Simulation summary

monoclinic MnSeS (C2/m, no. 12)
functional: r2SCAN+rVV10
minimum manganese–sulfur bond distance d<sub>min</sub>: 2.34 Å
minimum manganese–selenium bond distance d<sub>min</sub>: 2.46 Å

tetragonal Zr<sub>4</sub>CoZn (P4/mcc, no. 124)
functional: DFT-r2SCAN
volume per atom: 19.3 Å³/atom

triclinic C<sub>11</sub>H<sub>13</sub>Cl<sub>2</sub>N<sub>3</sub>OPt (P-1, no. 2)
functional: r2SCAN+rVV10
effective mass of holes at 3° to the b-axis: 10 mₑ

Sr3AgGa (Cmcm)
functional: r2SCAN+rVV10
stiffness matrix element C<sub>44</sub>: 14.6 GPa
stiffness matrix element C<sub>55</sub>: 12.6 GPa
stiffness matrix element C<sub>66</sub>: 13.4 GPa

Na3CuFe3O8 (R-3m)
functional: DFT-HSE06
maximum absolute site-projected moment within Fe spheres: 4.02 μ_B
maximum absolute site-projected moment within Cu spheres: 1.06 μ_B
maximum absolute site-projected moment within O spheres: 0.39 μ_B

orthorhombic RbTlCu<sub>2</sub>Cl<sub>4</sub> (I222, no. 23)
functional: r2SCAN+rVV10
EFG tensor eigenvalue V<sub>zz</sub> for Cu: -8.09 ×10²¹ V/m²
η<sub>Q</sub>(Cu): 0.13
unsigned quadrupole coupling constant (QCC) of Cu: 43.0 MHz
frequency of the uppermost Cu NQR line: 21.6 MHz
EFG tensor eigenvalue V<sub>zz</sub> for Cl: 9.46 ×10²¹ V/m²
η<sub>Q</sub>(Cl): 0.34

orthorhombic Mn<sub>2</sub>NiPd<sub>6</sub> (Fmmm, no. 69)
functional: DFT-r2SCAN
volume per atom: 14.4 Å³/atom

monoclinic Mg<sub>5</sub>Bi<sub>2</sub> (C2/c, no. 15)
functional: r2SCAN+rVV10
heat of formation: -0.08 eV atom⁻¹

tetragonal AgCu<sub>2</sub>TeSe<sub>4</sub> (I-42m, no. 121)
functional: r2SCAN+rVV10
D(E<sub>F</sub>): 0.63 per eV per atom

LiICl6 (C2/m)
functional: r2SCAN+rVV10 shifted to the HSE06 gap
threshold energy for direct absorption of 1 per micrometer: 3.07 eV
calculated energy difference ΔE (absorption onset minus band gap): 0.33 eV
threshold energy for direct absorption of 10 per micrometer: 3.13 eV
absorption coefficient at 589 nm from direct transitions: 0.00 per μm
ideal solar cell efficiency η (thickness L = 0.5 μm, direct absorption): 3.3 %

rhombohedral NaSr<sub>3</sub>IrO<sub>6</sub> (R-3c, no. 167)
functional: DFT-r2SCAN
hydrostatic pressure coefficient of the energy gap: -7.4 meV/GPa
calculated volume deformation potential of the band gap a<sub>V</sub>: 0.77 eV
calculated logarithmic volume derivative of the minimum direct bandgap: 0.97 eV
relative change in magnetic moment per unit volumetric strain, (dM/M)/(dV/V): 0.12
B: 104 GPa

orthorhombic Zr<sub>6</sub>C<sub>4</sub>Sb (Cmcm, no. 63)
functional: DFT-r2SCAN
absorptive part ε<sub>2</sub> of the interband dielectric function averaged from 800 to 2500 nm: 29

cubic ScCu<sub>4</sub>Sn (F-43m, no. 216)
functional: DFT-r2SCAN
average Bader volume per Sc atom: 11.0 Å^3
average Bader volume per Cu atom: 13.7 Å^3
average Bader volume per Sn atom: 21.4 Å^3

tetragonal Y<sub>2</sub>ScGaN (P4/mmm, no. 123)
functional: DFT-r2SCAN
lightness (L*): 78
a*: 4
b*: 5
CIE 1976 a,b chroma: 6

TaVCo2Ge2 (Pm)
functional: DFT-r2SCAN
energy separation ΔE to the next valence band: 0.00 eV

orthorhombic scandium oxide (Pna2<sub>1</sub>, no. 33)
functional: r2SCAN + spin-orbit coupling
valence-band spin splitting: 0.00 meV
magnitude of the conduction-band spin splitting: 0.00 meV

orthorhombic VCr<sub>2</sub>Mn (Immm, no. 71)
functional: DFT-r2SCAN
Fermi-level DOS projected onto V 3d orbitals (per eV per V atom): 0.15
Fermi-level DOS projected onto Cr 3d orbitals (per eV per Cr atom): 0.070
Fermi-level DOS projected onto Mn 3d orbitals (per eV per Mn atom): 0.091

triclinic C<sub>18</sub>H<sub>12</sub>N<sub>2</sub>O<sub>2</sub> (P-1, no. 2)
functional: r2SCAN+rVV10
average Bader volume per C atom: 10.5 Å^3
average Bader volume per H atom: 6.2 Å^3
average Bader volume per O atom: 12.9 Å^3
average Bader volume per N atom: 15.4 Å^3

tetragonal TaNi<sub>9</sub>Sb<sub>2</sub> (P4/mmm, no. 123)
functional: DFT-r2SCAN
magnetic moment: 0.00 μ_B/atom

hexagonal Sc<sub>6</sub>MoSb<sub>2</sub> (P-62m, no. 189)
functional: DFT-r2SCAN
EFG tensor eigenvalue V<sub>zz</sub> for Mo: 11.2 ×10²¹ V/m²
η<sub>Q</sub>(Mo): 0.00
unsigned quadrupole coupling constant (QCC) of Mo: 5.96 MHz
frequency of the uppermost Mo NQR line: 1.79 MHz
EFG tensor eigenvalue V<sub>zz</sub> for Sb: 0.04 ×10²¹ V/m²
η<sub>Q</sub>(Sb): 0.00

Ti4RhPd (Cmmm)
functional: DFT-r2SCAN
imaginary dielectric function ε<sub>2</sub> (interband only) at 0.5 eV: 78
imaginary dielectric function ε<sub>2</sub> (interband only) at 0.75 eV: 41
imaginary dielectric function ε<sub>2</sub> (interband only) at 1 eV: 34
imaginary dielectric function ε<sub>2</sub> (interband only) at 1.25 eV: 33
imaginary dielectric function ε<sub>2</sub> (interband only) at 1.5 eV: 33
imaginary dielectric function ε<sub>2</sub> (interband only) at 2 eV: 32

Sr3CaO4 (Pm-3m)
functional: DFT-r2SCAN
hydrostatic pressure coefficient of the energy gap: -6.4 meV/GPa
calculated volume deformation potential of the band gap a<sub>V</sub>: 0.63 eV
calculated logarithmic volume derivative of the minimum direct bandgap: 0.63 eV
B: 98.1 GPa

rhombohedral Sr<sub>2</sub>BiBr (R-3m, no. 166)
functional: r2SCAN shifted to the HSE06 gap + spin-orbit coupling
n<sub>⊥c</sub> (λ = 589 nm): 2.56
refractive index n<sub>c</sub> at 589 nm: 3.03

tetragonal VMoRu<sub>2</sub> (P4/mmm, no. 123)
functional: DFT-r2SCAN
ρλ along the worst axis: 20.1 ×10⁻¹⁶ Ω m²